Task: estimate the ωB97M-V//r2SCAN+rVV10 result for Si(nPr)(OMe)3 adsorbed on Si(100)-(2×1), with one H on each dimer atom (0.42 intact molecules per nm²) (remark: not checked against measurements).
Answer: binding energy to the surface (negative if bound) -0.59 eV

Q: What does HSE06 ΔSCF on r2SCAN+rVV10 geometries give for a Cl atom (bonded to Al; one of 3 alike) of intact adsorbed AlCl3 on non-crystalline SiO₂ carrying 4.1 Si-CH₃ terminations per nm² of surface (adsorbed at a surface density of 0.69 × 10¹⁴ per cm²) (remark: its lab check passed, but had no case like this; one small patch, and a learned potential made the glass)?
A: The Cl 2p3/2 core ionization energy (relative to the vacuum level of the surface with no adsorbate, calibrated using one experimental peak) is 203.81 eV.

Task: estimate the ωB97M-V//r2SCAN+rVV10 result for SiH2(NMe2)2 adsorbed on amorphous HfO2 with 6.7 OH per nm² (0.84 intact molecules per nm²) (remark: not checked against measurements; one small patch, and a learned potential made the glass).
Answer: binding energy to the surface (negative if bound) -1.28 eV

Task: estimate the DFT (r2SCAN) result for an O atom (bonded to 1 In, 2 Ga and 1 Zn; 3.65 Å from the defect) at interstitial H (charge +1; as a hydroxyl; nearest metals In at 2.4 Å, In at 2.6 Å, Ga at 2.9 Å, In at 3.0 Å and Ga at 3.1 Å) in InGaZnO₄ with an amorphous structure (remark: such values missed their lab check; a learned potential made the glass).
Answer: NQCC C_Q for ¹⁷O 2.87 MHz and asymmetry parameter of the nuclear quadrupole interaction 0.83

Task: estimate the scalar-relativistic Hartree-Fock result for a neutral He atom interacting with a neutral Ag atom in vacuum (most stable electronic state found, E = 0 for the dissociated atoms) (remark: not checked against measurements).
Answer: energy relative to the separated atoms at R = 0.7 Å 71.71 eV, energy relative to the separated atoms at R = 0.8 Å 45.08 eV, energy relative to the separated atoms at R = 0.9 Å 28.91 eV, energy relative to the separated atoms at R = 1 Å 18.69 eV, energy relative to the separated atoms at R = 1.1 Å 12.17 eV and energy relative to the separated atoms at R = 1.2 Å 8.007 eV

Q: What does PBE0-D3(BJ)/SMD//B3LYP-D4 give for the reaction H₃PO₄ + SiF(OH)₂(NHSiH₃) → SiH₃(NH₂) + SiF(OH)₂(OP(O)(OH)₂) in water (undissociated solutes at 1 mol L⁻¹ in pure water, no explicit solvent molecules) (remark: checked against only a few measurements)?
A: The Gibbs free energy of reaction at 25 °C is -20.4 kJ/mol.

Q: What does hybrid DFT (HSE06) give for the Fe_Sn defect in tetragonal rutile stannic oxide (charge -1, spin 5/2, about D2h symmetry, nucleus: Sn with 6 O at 2.03 to 2.08 Å, 3.69 Å from the atom with the most spin, mean of 8 alike)?
A: The ∫(ρ↑ − ρ↓) dV over the atom's Voronoi cell is 0.003 electrons, the s-orbital spin population in the atom's PAW sphere is 0.001 electrons, the l = 1 component of the spin population in the atom's PAW sphere is 0.002 electrons, the integrated d spin density inside the atomic PAW sphere is 0.002 electrons and the f component of the site's PAW-sphere spin magnetisation is 0.001 electrons.

Task: estimate the r2SCAN+rVV10 with HSE06 band edges result for In on B's site in h-BN [P63/mmc] (remark: a charge may not be stable; such peaks were too low in GaN).
Answer: emission peak energy for radiative hole capture in charge state -1 2.95 eV

Task: estimate the r2SCAN+rVV10//rev-vdW-DF2 result for the surface reaction AlF(ads) + H(ads) → Al(ads) + HF(ads) on Mo(110) (remark: the same calculation in rev-vdW-DF2 missed its lab check).
Answer: activation energy relative to the separately adsorbed reactants 2.62 eV

Q: What does transition-state theory on r2SCAN+rVV10 give for HfCl4 adsorbed on a full inhibitor layer of butylphosphonic acid (bound by BuPO3H2 → PC4H10O3* + ½ H2; 5.4 per nm²), less one molecule per cell, on bare W(110) (1.48 nm² cell) (remark: not checked against measurements; the adsorbed precursor has a lower state, perhaps behind a barrier; the reference layer relaxed to a lower form; with estimated vibrations)?
A: The Arrhenius E_a for molecular desorption at 250 °C is 0.42 eV, the log10 of the pre-exponential factor for molecular desorption in s⁻¹ at 250 °C is 16.5, the common logarithm of k_des in s⁻¹ for the molecularly adsorbed species leaving intact at 150 °C is 11.5, the common logarithm of k_des in s⁻¹ for the molecularly adsorbed species leaving intact at 250 °C is 12.5 and the common logarithm of k_des in s⁻¹ for the molecularly adsorbed species leaving intact at 350 °C is 13.1.

Q: What does optB88-vdW//r2SCAN+rVV10 give for the reaction HfCp(NMe2)3 → Hf(C5H5)(NMe2)2* + NMe2* (HfCp(NMe2)3 = (cyclopentadienyl)tris(dimethylamido)hafnium) at a full inhibitor layer of hexafluoroacetylacetone (enol) (bound by Hhfac → C5HO2F6* + ½ H2; 2.7 per nm²), less one molecule per cell, on pristine Cu(111) (1.48 nm² periodic slab model) (remark: not checked against measurements; the inhibitors move aside, over an unknown barrier)?
A: The energy of the adsorbed products relative to the separated reactants is -0.14 eV.

Q: What does RPBE//rev-vdW-DF2 give for SiICH₃ adsorbed on Si-terminated t-MoSi₂(112) (remark: the same calculation in rev-vdW-DF2 missed its lab check)?
A: The energy of formation from CH₄(g), SiH₄(g), HI(g) and H₂(g) is -0.52 eV.

Task: estimate the CCSD(T)//ωB97X-D3(BJ) result for the gas-phase oxidative-addition pathway from Ni(CO)₃ + CH₃CH₂I to Ni(C₂H₅)I(CO)₃ (remark: the same calculation in ωB97M-V missed its lab check on activation energies; backside and radical paths weren't searched; its basis overbinds saddles with such heavy atoms, so the barrier is probably too low).
Answer: activation enthalpy at 298 K relative to the separated reactants on the singlet surface 69.7 kJ/mol

Q: What does HSE06 on r2SCAN geometries give for an O atom (bonded to 1 In and 3 Zn; 2.25 Å from the defect) at interstitial H (charge +1; as a hydroxyl; nearest metals Zn at 2.4 Å, Zn at 2.4 Å, Zn at 2.6 Å, Zn at 2.7 Å and Zn at 2.7 Å) in non-crystalline In-Zn oxide of metal composition In:Zn = 1:5 (remark: such values missed their lab check; a learned potential made the glass)?
A: The NQCC C_Q for ¹⁷O is 3.14 MHz.

Task: estimate the ωB97X-D3(BJ) result for the pre-abstraction complex for RuCl₂(CO)₃ + SiH₃ → RuCl(CO)₃ + SiH₃Cl (gas phase) (S = 1/2).
Answer: Ru–Cl distance (bond broken in the reaction) 2.37 Å, MBO(Ru–Cl) for the bond broken during the reaction 0.92, distance between the Si and Cl atoms that become bonded in the reaction 2.99 Å and Mayer bond order for the silicon–chlorine bond established in the course of the reaction 0.07

Q: What does rev-vdW-DF2 with HSE06 band edges give for the Hf_C defect in zinc blende silicon carbide (using elemental reference phases for the atomic chemical potentials) (remark: not converged with the cell's size; not checked against measurements)?
A: The defect formation enthalpy with the Fermi energy at midgap is 7.95 eV and the most stable charge state with the Fermi level at midgap is 2 e.

Task: estimate the hybrid DFT (HSE06) result for the Asᵢ defect in germanium (remark: a lower state may be missing; a further charge may be stable; this method missed its lab check).
Answer: highest thermodynamically stable charge state 1 e and lowest charge state that is stable -1 e

Task: estimate the HSE06+rVV10 on r2SCAN+rVV10 geometries result for one Co atom on free-standing monolayer h-BN with a single B vacancy, at 2% biaxial tension (where it lands, in a periodic sheet of 71 atoms).
Answer: HOMO level, with the atom-side vacuum level as zero -6.51 eV and lowest unoccupied molecular orbital (LUMO) energy with respect to the vacuum on the atom's side of the sheet -3.29 eV

Task: estimate the ωB97M-V//PBE0-D3(BJ) result for the gas-phase reaction ZrCp2Me2 + HF → ZrCp2MeF + CH4 (remark: not checked against measurements).
Answer: ΔrH(298 K) -215.3 kJ/mol, Δ_rG (298 K, 1 bar) -215 kJ/mol, Δ_rG (500 K, 1 bar) -215 kJ/mol and Δ_rG (700 K, 1 bar) -213 kJ/mol

Q: What does RPBE//rev-vdW-DF2 give for the reaction SiHCl* → SiCl* + H* on Ru(0001) (remark: not checked against measurements)?
A: The ΔE_r (each adsorbed species calculated separately) is -0.31 eV.

Q: What does r2SCAN+rVV10 give for AlEt3 adsorbed on bare Ti(0001) (coverage 0.84 per nm², reacted: split into AlC6H9 (on Ti) and 6 × H (on Ti), 6 C-H bonds opened) (remark: this method missed its lab check; the slab's magnetism is unchecked; the slab's magnetism is probably much exaggerated; counts from the monomer, though the vapour can be largely dimers; other products may be lower)?
A: The ΔE_ads, reactive, from the gas phase (exothermic < 0) is -8.11 eV.

Q: What does DFT (r2SCAN) give for the Fᵢ defect in OsAl [Pm3̄m, #221] (at 1 bar F₂, assuming no compound formation) (remark: not checked against measurements)?
A: The log10 of the fluorine solubility (atoms per host atom) at 100 °C is -19.4, the log10 of the fluorine solubility (atoms per host atom) at 400 °C is -12.3 and the log10 of the fluorine solubility (atoms per host atom) at 800 °C is -8.9.

Q: What does r2SCAN+rVV10 give for cubic zinc-blende GaN with 8.33% of the cations substituted by Nd (0 GPa, Ga₄₄Nd₄N₄₈ quasirandom supercell, single configuration) (remark: not checked against measurements)?
A: The a is 4.567 Å.

Q: What does rev-vdW-DF2 give for Al(CH₃)F₂* → AlF₂* + CH₃* on Al/Co-terminated CoAl(110) (remark: this method missed its lab check; no saddle, as the path falls straight to the products)?
A: The maximum energy along the proposed reaction path, relative to the adsorbed reactant is 0.18 eV and the E_max(proposed path) − E(gas-phase reactant) is -1.49 eV.

Task: estimate the r2SCAN ΔSCF on r2SCAN+rVV10 geometries result for a surface N atom (bonded to 2 H and Si, and to Mg of the adsorbate; 0.8 Å below the adsorbate-free surface's top heavy atom; one of 2 alike) beside intact adsorbed MgCp2 on amorphous Si3N4 with 4.3 NH2 and 4.3 NH per nm² (coverage 0.86 per nm²) (remark: its lab check passed, but had no case like this; one small patch, and a learned potential made the glass; the surface is metastable, as it has a lower form; partly dissociated, with a bond stretched by over 18%).
Answer: N 1s core ionization energy (relative to the vacuum level of the surface with no adsorbate, calibrated using one experimental peak) 402.62 eV, ΔBE(N 1s) vs. the substrate peak 1.60 eV, N 1s initial-state shift vs. the substrate line 0.96 eV and final-state component of the N 1s CLS (referenced to the substrate line) 0.64 eV

Task: estimate the ωB97M-V/SMD//B3LYP-D4 with no outer waters result for the aqueous conversion of [Ti(C6H11NO4)(OH)2] (distorted octahedral, singlet, ligand bound by 1 alcohol O, 1 alcohol OH, 1 amine N and 1 carboxyl O, protonated at coordinated alcohol O) to [Ti(C6H10NO4)(OH)(H2O)] (octahedral, singlet, ligand bound by 2 alcohol O, 1 amine N and 1 carboxyl O) (balanced by liquid water; ligand, in any protonation state: bicinate) (remark: not checked against measurements).
Answer: change in standard Gibbs free energy at 25 °C 5.4 kJ/mol

Task: estimate the transition-state theory on HSE06-D3(BJ)//r2SCAN+rVV10 result for the reaction O-H* + MoCl5 → O-MoCl4* + HCl at a full inhibitor layer of 3-hexyne (bound by hexyne + H* → C6H11*; 2.7 per nm²) on amorphous TiO₂ film surface with an areal OH density of 4.1/nm² (1.46 nm² surface unit cell, gas-phase pressure of 10 Pa) (remark: not checked against measurements; from a constrained structure, not a true saddle; one patch of a glass that a learned potential made; with estimated vibrations).
Answer: log₁₀ of the net reaction rate per surface site (s⁻¹) at 250 °C, side reactions ignored 3.1, log₁₀ of the net reaction rate per surface site (s⁻¹) at 400 °C, side reactions ignored 2.0 and log₁₀ of the net reaction rate per surface site (s⁻¹) at 550 °C, side reactions ignored 1.4

Q: What does HSE06 on r2SCAN geometries give for an O atom (bonded to 3 Ga at 1.84 to 2.04 Å) in amorphous indium gallium zinc oxide with an atomic ratio of In:Ga:Zn = 1:4:1 (defect-free, melt-quenched sample 1) (remark: such values missed their lab check; a learned potential made the glass)?
A: The NQCC C_Q for ¹⁷O is 6.58 MHz.

Q: What does LDA on r2SCAN+rVV10 geometries give for an unsupported (0001) slab of corundum-type α-Al₂O₃ (space group R3̄c) containing 12 cation layers (Miller indices referred to a 4.8 × 4.8 × 13.0 Å cell, clean surface) (remark: not checked against measurements)?
A: The surface energy per unit area (mean of both faces) is 2.02 J/m2, the energy relative to the bulk α (corundum, R-3c) phase is 205.8 meV per cation and the vacuum-level difference ΔE_vac between the two sides (absolute value) is 0.00 eV.

Q: What does transition-state theory on r2SCAN+rVV10 give for the reaction Si-CH3 + H2O → Si-OH + CH4 of one molecule with one Si-CH3 bond in porous organosilicate glass (SiCOH) with a CH3:Si ratio of 2:3 (Si₂₇C₁₈O₄₅H₅₄ model) (site selected as typical, Si–C distance 1.84 Å, first shell of 3 O and 1 C for the attacked Si, 3 H and 1 Si for the leaving C, Si–C–neighbor angles 111°, 111°, 111°) (remark: not checked against measurements; the glass is a bond-switching model; no tunnelling or back reaction)?
A: The decadic logarithm of the kinetic prefactor in s⁻¹ with the zero-point vibrational term at 900 °C is 12.2.